* triclinic copper(II) tungstate [No. 2], calculated at 300 K: r2SCAN median v_g of heat-carrying phonons along the direction of lowest κ 1.2 km/s, median lifetime of the phonons responsible for heat conduction along the hardest heat-flow direction 12 ps
* KNaTiO3 [C2/c], at 300 K: r2SCAN median group velocity of heat-carrying phonons along the direction of highest thermal conductivity 2.9 km/s, median relaxation time τ of the heat carriers in the direction of maximum thermal conductivity 2.9 ps
* As2Te5 [No. 12], calculated at 600 K: r²SCAN+rVV10 median group velocity of heat-carrying phonons along the direction of highest thermal conductivity 1.4 km/s, median relaxation time τ of the heat carriers in the direction of maximum thermal conductivity 2.8 ps
* Cu2F5 [No. 15], calculated at 300 K: r2SCAN median group velocity of heat-carrying phonons along the direction of highest thermal conductivity 2.4 km/s, median relaxation time τ of the heat carriers in the direction of maximum thermal conductivity 6.0 ps
* Ga3InO6 [No. 8], calculated at 300 K: r2SCAN median group velocity of heat-carrying phonons along the direction of highest thermal conductivity 2.2 km/s, median relaxation time τ of the heat carriers in the direction of maximum thermal conductivity 2.9 ps
* LiVO2 [C2/m], at 600 K: r²SCAN+U median v_g of heat-carrying phonons along the direction of lowest κ 2.7 km/s, median lifetime of the phonons responsible for heat conduction along the hardest heat-flow direction 1.7 ps
* MnRb2S2 [No. 72], calculated at 300 K: r²SCAN+rVV10 median group velocity of heat-carrying phonons along the direction of highest thermal conductivity 1.6 km/s, median relaxation time τ of the heat carriers in the direction of maximum thermal conductivity 5.8 ps
* O8Sn3Zn2 [No. 12], calculated at 600 K: r2SCAN median group velocity of heat-carrying phonons along the direction of highest thermal conductivity 2.7 km/s, median relaxation time τ of the heat carriers in the direction of maximum thermal conductivity 18 ps
* AuPO4 [C2/c], at 600 K: r2SCAN median group velocity of heat-carrying phonons along the direction of highest thermal conductivity 2.3 km/s, median relaxation time τ of the heat carriers in the direction of maximum thermal conductivity 13 ps
* NV8 [No. 136], calculated at 300 K: r2SCAN median v_g of heat-carrying phonons along the direction of lowest κ 2.2 km/s, median lifetime of the phonons responsible for heat conduction along the hardest heat-flow direction 22 ps
* CdClO3V [No. 62], calculated at 300 K: r2SCAN median group velocity of heat-carrying phonons along the direction of highest thermal conductivity 2.2 km/s, median relaxation time τ of the heat carriers in the direction of maximum thermal conductivity 0.91 ps
* AtBa2HO [No. 12], calculated at 600 K: r²SCAN+rVV10 median group velocity of heat-carrying phonons along the direction of highest thermal conductivity 1.2 km/s, median relaxation time τ of the heat carriers in the direction of maximum thermal conductivity 2.5 ps
* SeTe3W2 [No. 6], calculated at 600 K: r²SCAN+rVV10 median group velocity of heat-carrying phonons along the direction of highest thermal conductivity 2.1 km/s, median relaxation time τ of the heat carriers in the direction of maximum thermal conductivity 11 ps
* CrAsSe3 [Pnma], at 300 K: r²SCAN+rVV10 median v_g of heat-carrying phonons along the direction of lowest κ 1.3 km/s, median lifetime of the phonons responsible for heat conduction along the hardest heat-flow direction 32 ps
* Cu2O3 (dicopper trioxide) [No. 43], calculated at 600 K: r2SCAN median v_g of heat-carrying phonons along the direction of lowest κ 2.0 km/s, median lifetime of the phonons responsible for heat conduction along the hardest heat-flow direction 9.6 ps
* MoSe3TeW [No. 187], calculated at 300 K: r²SCAN+rVV10 median v_g of heat-carrying phonons along the direction of lowest κ 1.3 km/s, median lifetime of the phonons responsible for heat conduction along the hardest heat-flow direction 150 ps
* CCuFKO3 [No. 26], calculated at 300 K: r2SCAN median group velocity of heat-carrying phonons along the direction of highest thermal conductivity 1.8 km/s, median relaxation time τ of the heat carriers in the direction of maximum thermal conductivity 1.6 ps
* O5SbTa [No. 15], calculated at 300 K: r2SCAN median v_g of heat-carrying phonons along the direction of lowest κ 1.7 km/s, median lifetime of the phonons responsible for heat conduction along the hardest heat-flow direction 0.91 ps
* WOCl4 [I4], at 300 K: r²SCAN+rVV10 median group velocity of heat-carrying phonons along the direction of highest thermal conductivity 3.3 km/s, median relaxation time τ of the heat carriers in the direction of maximum thermal conductivity 2.8 ps
* ErKO2 [No. 166], calculated at 600 K: r2SCAN median group velocity of heat-carrying phonons along the direction of highest thermal conductivity 2.4 km/s, median relaxation time τ of the heat carriers in the direction of maximum thermal conductivity 3.8 ps
* CrS4V [No. 187], calculated at 300 K: r²SCAN+rVV10 median v_g of heat-carrying phonons along the direction of lowest κ 1.8 km/s, median lifetime of the phonons responsible for heat conduction along the hardest heat-flow direction 54 ps
* Cr4LaSe8 [No. 166], calculated at 300 K: r2SCAN median v_g of heat-carrying phonons along the direction of lowest κ 1.3 km/s, median lifetime of the phonons responsible for heat conduction along the hardest heat-flow direction 22 ps
* AuGaSe2 [No. 84], calculated at 300 K: r²SCAN+rVV10 median group velocity of heat-carrying phonons along the direction of highest thermal conductivity 1.7 km/s, median relaxation time τ of the heat carriers in the direction of maximum thermal conductivity 19 ps
* Se4SnTe [No. 12], calculated at 300 K: r²SCAN+rVV10 median group velocity of heat-carrying phonons along the direction of highest thermal conductivity 1.8 km/s, median relaxation time τ of the heat carriers in the direction of maximum thermal conductivity 14 ps
* pyroxene-type BiGaO3, calculated at 300 K: r2SCAN median group velocity of heat-carrying phonons along the direction of highest thermal conductivity 1.7 km/s, median relaxation time τ of the heat carriers in the direction of maximum thermal conductivity 7.2 ps
* CaInAlS4 [Cmcm], at 600 K: r2SCAN median group velocity of heat-carrying phonons along the direction of highest thermal conductivity 2.3 km/s, median relaxation time τ of the heat carriers in the direction of maximum thermal conductivity 5.1 ps
* Hg2WO4 (mercurous tungstate) [No. 15], calculated at 300 K: r²SCAN+rVV10 median group velocity of heat-carrying phonons along the direction of highest thermal conductivity 1.8 km/s, median relaxation time τ of the heat carriers in the direction of maximum thermal conductivity 17 ps
* m-gallium(II) telluride, calculated at 600 K: r²SCAN+rVV10 median v_g of heat-carrying phonons along the direction of lowest κ 0.73 km/s, median lifetime of the phonons responsible for heat conduction along the hardest heat-flow direction 27 ps
* Bi2ILuO4 [No. 123], calculated at 300 K: r2SCAN median group velocity of heat-carrying phonons along the direction of highest thermal conductivity 1.7 km/s, median relaxation time τ of the heat carriers in the direction of maximum thermal conductivity 8.7 ps
* SSc2Se2 [No. 71], calculated at 300 K: r2SCAN median group velocity of heat-carrying phonons along the direction of highest thermal conductivity 2.2 km/s, median relaxation time τ of the heat carriers in the direction of maximum thermal conductivity 13 ps
* Nd2O2(CN2) [P-3m1], at 300 K: r2SCAN median group velocity of heat-carrying phonons along the direction of highest thermal conductivity 2.2 km/s, median relaxation time τ of the heat carriers in the direction of maximum thermal conductivity 10 ps
* BaIn2S2Te2 [No. 66], calculated at 600 K: r²SCAN+rVV10 median v_g of heat-carrying phonons along the direction of lowest κ 1.2 km/s, median lifetime of the phonons responsible for heat conduction along the hardest heat-flow direction 7.7 ps